We ran optPBE-vdW on Ge_Ni in dinickel boride (I4/mcm) (1 in 16) and found that its D(E) averaged from about 0.4 eV below to about 0.4 eV above EF is 0.563 states/eV per atom. We ran LDA on RaMn₂O₃ (C2/m) and found that its largest single-site spin moment (m_max) is 4.093 μ_B.